1. beta-N4Si3, Hf_Si-Si_N associate, charge +4, Cs symmetry, local vibrational mode: the highest of 4 found about its light atoms, mainly a stretch of N-Si: HSE06 at r²SCAN's lattice (remark: further local modes may be missing; may lie within the host's longitudinal optical band) harmonic frequency 1153 1/cm
2. bare (111) face of platinum, reaction Hf(NMe2)4 → C8H23HfN4* + H* (by C-H scission; Hf(NMe2)4 = tetrakis(dimethylamido)hafnium) at a full inhibitor layer of acetylacetone (enol) (bound by Hacac → C5H7O2* + ½ H2; 2.4 per nm²), 1.67 nm² cell, gas at 10 Pa: transition-state theory on optB88-vdW//r²SCAN+rVV10 (remark: not checked against measurements; with estimated vibrations) log k (base 10, k in s⁻¹) for the surface reaction from the adsorbed state at 250 °C 7.7
3. second transition state in the aqueous oxidation of the Si-H bond of Si(SiH3)3-H (a cluster model of silicon) by HO2⁻, 3 further explicit waters, etchant at 1 mol/L, multistep oxidation; at this point: H-O forms, Si-H breaks, O-O breaks and H transfer: B3LYP-D4/C-PCM Si–H distance to the leaving group 1.613 Å, magnitude of the imaginary wavenumber 649 1/cm
4. Mo (Im-3m, No. 229), in compression along [111], other stresses relaxed: DFT-r2SCAN (remark: past the first instability in r2SCAN) compressive Cauchy stress at a compressive strain of 24% 200.3 GPa, compressive Cauchy stress at a compressive strain of 26% 244.9 GPa, compressive Cauchy stress at a compressive strain of 28% 295.7 GPa, compressive Cauchy stress at a compressive strain of 30% 357.8 GPa
5. zinc-blende-type Al0.75Sc0.25N alloyed with Y at a cation fraction of 4.17%, stress-free, one quasi-random Al34Sc12Y2N48 cell: r²SCAN+rVV10 (remark: not checked against measurements) lattice constant a 4.526 Å
6. Rh(C2H4)(PF3)2(ads) → Rh(PF3)2(ads) + C2H4(ads) on Rh(111): r²SCAN+rVV10//rev-vdW-DF2 (remark: this method puts whole depositions too far uphill; the slab's lower magnetic state isn't used) reaction energy with each species adsorbed separately 0.18 eV
7. fluorosilicate glass (SiOF) with 7% F (modelled as Si36F8O68), one N2 molecule, at one cell's bottleneck, centred 2.49 Å from the nearest atom of the undisturbed glass, closest contact N to F 2.69 Å: rev-vdW-DF2 on r²SCAN+rVV10 geometries (remark: not checked against measurements; the glass is a bond-switching model) permeation barrier (highest point on the lowest-barrier path through the glass, relative to the free gas) 0.31 eV, diffusion activation energy E_D (maximum along the most favourable pathway through the glass, measured from the most stable site) 0.53 eV
8. dissociation of Si(CH3)3(OC(CH3)(CHC(CH3)(O)))* into Si(CH3)2(OC(CH3)(CHC(CH3)(O)))* and CH3* on Ru(0001): harmonic transition-state theory on RPBE//rev-vdW-DF2 (remark: the reactant is unbound in this method, so this means little) log10 of the forward rate constant in s⁻¹ at 200 °C -0.5, log10 of the forward rate constant in s⁻¹ at 300 °C 1.6, log10 of the forward rate constant in s⁻¹ at 400 °C 3.2
9. Cu2O(100) slab with 5.6 bridge-bonded OH per nm² (native Cu oxide model), reaction O-H* + HfCp(NMe2)3 → O-Hf(C5H5)(NMe2)2* + HNMe2 (HfCp(NMe2)3 = (cyclopentadienyl)tris(dimethylamido)hafnium), 1.43 nm² cell, gas at 10 Pa: transition-state theory on rev-vdW-DF2//r²SCAN+rVV10 (remark: this method missed its lab check on sticking probabilities) Arrhenius E_a of the reaction from the adsorbed state at 250 °C 0.18 eV, log k (base 10, k in s⁻¹) for the surface reaction from the adsorbed state at 250 °C 9.9, log k_b (base 10, backward reaction, s⁻¹) at 250 °C 7.2, lg of the reactive collision probability at the surface at 250 °C -1.4
10. In-Ga-Zn oxide (amorphous, 2:2:1 metal atomic ratio), O atom (bonded to 1 In and 2 Ga; 3.78 Å from the defect) at interstitial H (charge -1; as H on metal; nearest metals In at 2.0 Å, Ga at 2.1 Å, In at 2.2 Å, Ga at 2.6 Å and Ga at 3.0 Å): HSE06 on r²SCAN geometries (remark: such values missed their lab check; a learned potential made the glass; usually not the lowest form at this charge) ¹⁷O quadrupolar coupling constant C_Q 4.74 MHz
11. ScSn2 (I4_1/amd, No. 141), r2SCAN structure: PBEsol + Boltzmann transport with a constant mean free path (remark: the same calculation in r2SCAN missed its lab check; so anisotropic that a polycrystal's value can lie far from the mean) Hall carrier density at 295 K from the absolute value of the average Hall coefficient 3.68 ×10²² cm⁻³, μ_H/λ at 295 K (mean free path λ in nm) 1.02 cm²/(V s)
12. TiBr4 + H → TiBr3 + HBr reaction with all species adsorbed on N/Ti-terminated TiN(100): RPBE//rev-vdW-DF2 (remark: freeing the products takes more than this barrier; only an estimate, as no saddle converged; a reactant or product has no intact minimum) E_act vs. separately adsorbed reactants 1.84 eV